Within PBEsol+D3(BJ), Ge substituting for Al in AuAl (space group P-6m2) (1 in 12) (remark: doubtful: it includes the strain energy of another functional's geometry) is found to have a substitutional energy of 0.88 eV.
Within PET-OMat-S (machine-learned potential), a substitutional sulfur impurity at the phosphorus site (S_P) in As₃Ca₂Ni₄P (space group P4̄m2, no. 115) (1 out of 4) is found to have a substitutional energy of 0.21 eV.
Nb substituting for Ti in ZrTi2N (space group Cmmm) (1 in 18) was studied in MACE-MPA-0 (machine-learned potential), where its substitutional energy equals 0.50 eV.
Within r²SCAN, a substitutional platinum impurity at the iron site (Pt_Fe) in C₃FeSc₃ (space group Cmcm, no. 63) (1 out of 4) is found to have a substitutional energy of -0.24 eV.
Within HSE, a substitutional palladium impurity at the germanium site (Pd_Ge) in germanium diselenide (GeSe₂) (space group I4̄2d, no. 122) (1 out of 16) (remark: doubtful: it includes the strain energy of another functional's geometry) is found to have a substitutional energy of 2.19 eV.
Within rev-vdW-DF2, a substitutional zinc impurity at the arsenic site (Zn_As) (6-fold site) in α-arsenic tritelluride (space group C2/m, no. 12) (1 out of 12) (remark: doubtful) is found to have a substitutional energy of 0.00 eV.
A substitutional gallium impurity at the aluminum site (Ga_Al) (site 3 of 5) in Al₉Mo₂Pt (space group R3, no. 146) (1 out of 36) was studied in GGA-PBEsol, where its substitutional energy equals 0.22 eV.
Within OFR2, a substitutional gold impurity at the palladium site (Au_Pd) in Pd₂Ta (space group Immm, no. 71) (1 out of 18) (remark: doubtful: it includes the strain energy of another functional's geometry) is found to have a substitutional energy of 0.33 eV.
Within r2SCAN+rVV10, a substitutional chlorine impurity at the sulfur site (Cl_S) (site 3 of 3) in Ba₆PtS₅ (space group C2/m, no. 12) (1 out of 15) (remark: doubtful: it includes the strain energy of another functional's geometry) is found to have a substitutional energy of 0.36 eV.
S substituting for O (2-fold site) in In2Ti2O7 (space group C2/m) (1 in 21) was studied in HSE (remark: doubtful: it includes the strain energy of another functional's geometry), where its substitutional energy equals 3.88 eV.
Within GGA-PBEsol, Te substituting for Ge in alpha-GeSe (space group Pnma) (1 in 16) (remark: doubtful: it includes the strain energy of another functional's geometry) is found to have a substitutional energy of 1.52 eV.
A substitutional yttrium impurity at the indium site (Y_In) in delafossite silver indium oxide (1 out of 7) was studied in r²SCAN, where its substitutional energy equals -4.69 eV.